First-principles data

ReCaN3 [C2/c, no. 15] by r²SCAN → CB to CB+1 separation ΔE at the CBM k-point 0.24 eV, minimum splitting between the top two valence bands near the VBM 0.00 eV, effective hole mass mh* along the direction of smallest mass 2.73 mₑ, effective hole mass mh* along the direction of largest mass 3.51 mₑ, abs(Ev↑ − Ev↓) 0.00 eV, VB1–VB2 splitting at the VBM 0.05 eV
Bi2Ge2S5 [Pnma, no. 62] by r²SCAN+rVV10 → CB to CB+1 separation ΔE at the CBM k-point 0.00 eV, minimum splitting between the top two valence bands near the VBM 0.00 eV, effective hole mass mh* along the direction of smallest mass 0.76 mₑ, effective hole mass mh* along the direction of largest mass 1.77 mₑ, abs(Ev↑ − Ev↓) 0.00 eV, VB1–VB2 splitting at the VBM 0.04 eV
InYTe3 [R3m, no. 160] by r²SCAN+rVV10 → CB to CB+1 separation ΔE at the CBM k-point 1.29 eV, minimum splitting between the top two valence bands near the VBM 0.09 eV, effective hole mass mh* along the direction of smallest mass 0.23 mₑ, effective hole mass mh* along the direction of largest mass 1.21 mₑ, abs(Ev↑ − Ev↓) 0.00 eV, VB1–VB2 splitting at the VBM 0.26 eV
magnesium hydroxyfluoride [Pnma, no. 62] by r²SCAN → CB to CB+1 separation ΔE at the CBM k-point 2.08 eV, minimum splitting between the top two valence bands near the VBM 0.00 eV, effective hole mass mh* along the direction of smallest mass 0.86 mₑ, abs(Ev↑ − Ev↓) 0.00 eV, VB1–VB2 splitting at the VBM 0.01 eV